Calculated properties

InSr2IO6 (space group No. 12) by r²SCAN => hole effective mass along b 0.58 mₑ, hole mass 3° off the c-axis 0.72 mₑ, hole effective mass at 3° from the normal to the bc plane 6.2 mₑ
Cu2SnP (space group Pmmn) by r²SCAN => minimum Cu–P interatomic distance 2.38 Å, minimum Cu–Sn interatomic distance 2.74 Å
AuNi2La (space group No. 51) by r²SCAN => compression modulus 103 GPa
Nb3Y11O24 (space group No. 1) by r²SCAN => B 154 GPa
Am4Al6PoO12 (space group No. 217) by r²SCAN => E_form -3.04 eV per atom
SnInLa2 (space group No. 38) by r²SCAN => average partial charge on lanthanum by Bader partitioning 1.32 e, average partial charge on indium by Bader partitioning -1.17 e, average partial charge on tin by Bader partitioning -1.46 e
Al4Ga4Zn (space group No. 139) by r²SCAN => computed bandgap 0.00 eV
Mn3GeBr8 (space group No. 166) by r2SCAN+U+rVV10 => second-order elastic constant C11 55.5 GPa, second-order elastic constant C12 17.6 GPa, second-order elastic constant C13 9.4 GPa, second-order elastic constant C33 24.9 GPa, second-order elastic constant C44 6.0 GPa, second-order elastic constant C14 1.2 GPa
Al2GaZnSr (space group No. 107) by r²SCAN => atomic volume 20.5 A^3/atom
Tl2ZrBr5F (space group I4mm) by r2SCAN+rVV10 => energy above the convex hull 63 meV/atom, energy of cohesion 3.74 eV per atom, calculated density 5.63 g cm⁻³, ΔHf (incl. SOC) -1.588 eV per atom
Li4NiOsO6 (space group C2) by HSE06 => computed bandgap 0.64 eV
MoFe3Sr4O12 (space group No. 123) by r2SCAN+U => valence band effective density of states Nv at room temperature 4.9e+19 cm⁻³, energy offset ΔE to the next same-spin valence band 0.25 eV, energy distance to the opposite-spin VBM 0.28 eV